## TiWN (P31m), +1.2% (0001) biaxial strain
PET-MAD-S 1.6 (machine-learned potential) results
atomic volume: 12 Å^3/atom

## Si7C3Ge4 (Imm2), at 5 GPa
DFT (PBEsol) results
atomic volume: 15 Å^3/atom